{"formula": "crystalline Hf3MoN4/amorphous hafnium oxide interface, interfacial oxygen 4.5 nm⁻²", "xc": "DFT-r2SCAN", "remark": "a learned potential made the glass; this method failed its lab check", "Φm,eff [eV]": 4.211}
{"formula": "Gd on GaSb(110)", "xc": "DFT-r2SCAN", "interfacial energy per unit area (γ_int) [J/m2]": -3.02}
{"formula": "Ta3Y/amorphous alumina interface", "xc": "DFT-r2SCAN", "remark": "a learned potential made the glass; this method failed a lab check: effective work function on HfO₂", "Φm,eff [eV]": 3.431}
{"formula": "R-3m NaHoS2(10-14) on Pa-3 PtP2(100)", "xc": "r²SCAN+rVV10 with HSE06 band edges", "remark": "4f levels left out", "VBM of NaHoS2 relative to PtP2 [eV]": -1.83, "CBM of NaHoS2 relative to PtP2 [eV]": -0.48}
{"formula": "largely disordered Cd3Ir/amorphous zirconia interface, interfacial oxygen 4.5 nm⁻²", "xc": "r²SCAN with HSE06 band edges", "remark": "a learned potential made the glass; doubtful", "barrier height ΦBp [eV]": 3.006}
{"formula": "film of palladium(100) on strontium oxide (100)", "xc": "r²SCAN+rVV10 with HSE06 band edges", "remark": "this method failed a lab check: a barrier's change between two metals on one substrate", "barrier height ΦBn [eV]": 2.45, "barrier height ΦBp [eV]": 2.32}
{"formula": "film of LaNi2(110) on gadolinium orthogallate (100)", "xc": "r²SCAN+rVV10 with HSE06 band edges", "remark": "this method failed a lab check: a barrier's change between two metals on one substrate; 4f levels left out", "barrier height ΦBn [eV]": 2.03, "barrier height ΦBp [eV]": 3.79}
{"formula": "BaSnxTi1−xO3 (x = 0.25)/YScxIn1−xO3 (x = 0.75) heterojunction on NdScO3(001)", "xc": "a dielectric-dependent hybrid + SOC", "VBM of BaSn0.25Ti0.75O3 relative to YSc0.75In0.25O3 [eV]": 0.068, "theoretical band gap of BaSn0.25Ti0.75O3 [eV]": 3.487, "theoretical band gap of YSc0.75In0.25O3 [eV]": 6.479}
{"formula": "K0.5Ag0.5Ta0.5Nb0.5O3/BaxPb1−xTiO3 (x = 0.5) heterojunction on KTaO3(001)", "xc": "a dielectric-dependent hybrid + SOC", "remark": "this method failed a lab check: barrier for electrons", "CBM of Ba0.5Pb0.5TiO3 relative to K0.5Ag0.5Ta0.5Nb0.5O3 [eV]": 0.042}
{"formula": "HfS2 on Mo0.75W0.25Se2", "xc": "r²SCAN+rVV10 with HSE06 band edges", "CBM of HfS2 relative to Mo0.75W0.25Se2 [eV]": -1.078}
{"formula": "film of rhodium(100) on lanthanum rhodate (100)", "xc": "r²SCAN+rVV10 with HSE06 band edges", "remark": "this method failed a lab check: a barrier's change between two metals on one substrate", "barrier height ΦBn [eV]": 0.71, "barrier height ΦBp [eV]": 1.43}
{"formula": "PtAl(100)/Si3Ge(110) [diamond structure (100)]", "xc": "r²SCAN+rVV10", "remark": "this method failed a lab check: work of separation", "interfacial work of separation [J/m2]": 2.06}
{"formula": "ScRe2 on ZnO(10-10)", "xc": "DFT-r2SCAN", "interfacial energy per unit area (γ_int) [J/m2]": -1.50}
{"formula": "lanthanum phosphide (100)/aluminum nitride (10-10)", "xc": "r²SCAN+rVV10", "interfacial work of separation [J/m2]": 1.10, "shortest distance across the interface [angstrom]": 2.49, "interface dipole (ID) [eV]": -0.58}
{"formula": "yttrium(0001)–zircon-type scandium phosphate (100) interface", "xc": "r²SCAN+rVV10", "remark": "this method failed its lab check", "interfacial work of separation [J/m2]": 1.50, "work of adhesion Wad (at most 2γ_metal) [J/m2]": 1.50, "Young's contact angle [deg]": 76}
{"formula": "film of NbGa3(001) on arsenic telluride (001)", "xc": "r²SCAN+rVV10 with HSE06 band edges", "remark": "this method failed a lab check: a barrier's change between two metals on one substrate", "barrier height ΦBn [eV]": -0.02, "barrier height ΦBp [eV]": 0.69}
{"formula": "lanthanum antimonide (100)/scandium vanadate (110)", "xc": "r²SCAN+rVV10", "remark": "this method failed a lab check: work of separation", "interfacial work of separation [J/m2]": 0.73}
{"formula": "lead zirconate (001) (distorted by relaxation)/titanium carbide (100)", "xc": "r²SCAN+rVV10", "remark": "it rests on a soft mode; an idealized interface; this method failed its lab check", "inverse interface capacitance (electronic and ionic response) [m²/F]": 0.7, "additional equivalent oxide thickness (EOT) including ionic relaxation [angstrom]": 0.2}
{"formula": "amorphous SiO2/largely crystalline HfO2 with an oxide layer of 50% La and 50% W, at 10.9×10¹⁴ cations/cm²", "xc": "r²SCAN with HSE06's opening", "remark": "a learned potential made the glass; this method failed its lab check", "theoretical slab band gap [eV]": 3.974}
{"formula": "bismuth(0001)/manganese titanate (0001)", "xc": "r²SCAN+rVV10", "remark": "this method failed a lab check: work of separation", "interfacial work of separation [J/m2]": 0.52}
{"formula": "amorphous AlSmO3 deposited on silicon", "xc": "DFT-r2SCAN", "remark": "a learned potential made the glass; this method failed its lab check", "ρ (insulator) [g/cm3]": 5.323, "optical dielectric constant of the insulator": 3.332}
{"formula": "amorphous Zr0.7Mg0.3O1.7 deposited on gallium nitride", "xc": "dielectric-dependent PBE0", "remark": "a learned potential made the glass", "theoretical band-gap energy of the gate insulator [eV]": 5.718}
{"formula": "AlInP2(112) [zincblende (110)] with a cubic cadmium sulfide (110) overlayer, lattice match 2", "xc": "r²SCAN+rVV10 with dielectric-dependent hybrid r²SCAN band edges", "remark": "not checked against measurements", "VBM of CdS relative to AlInP2 [eV]": -1.01, "CBM of CdS relative to AlInP2 [eV]": -0.78}
{"formula": "chrome carbide (001)/Ba3P4(010)", "xc": "r²SCAN+rVV10", "remark": "this method failed a lab check: work of separation", "interfacial work of separation [J/m2]": 1.89}